At the r2SCAN level, an O atom (bonded to 2 In and 1 Ga at 1.85 to 2.13 Å) (the lower in coupling of 2 such) in low-density non-crystalline InGaZnO4 (mass density 5.24 g/cm³) (sample 8, generated by quenching, no defect introduced) (remark: such values missed their lab check; a learned potential made the glass) shows a C_Q (e²qQ/h) of ¹⁷O of 3.13 MHz and an asymmetry parameter η of the electric field gradient tensor of 0.15.